Computed values

Q: What does r2SCAN+rVV10 give for K2NaAlAs2 [Ibam]?
A: The electron density of states mass is 0.19 m_e, the effective density of conduction states at 300 K is 2.1e+18 per cm³, the distance to the next conduction band is 0.70 eV, the hole mass is 2.0 m_e, the hole density of states mass is 4.5 m_e and the effective density of valence states at 300 K is 2.4e+20 per cm³.